DFT results

With r2SCAN, we obtain for Hf4V2O (Fd-3m) a maximum on-site magnetic moment of 1.87 μ_B, a saturation magnetic polarisation J$_{s}$ of 0.00 T, a magnitude of the spin polarisation P at the Fermi energy of 0.00 % and a FM stabilisation energy against the most favourable competing order of -41 meV per magnetic atom.